First-principles data

DFT (r2SCAN) gives YPd₆Zn (#123) a N(E) within ~0.2 eV of EF of 0.867 states/eV per atom. DFT (r2SCAN) predicts that TaAu (Cmme) (at 10 GPa) has a longest Ta bond length in the first coordination shell of 3.028 Å and a volumetric change of -4.653 %.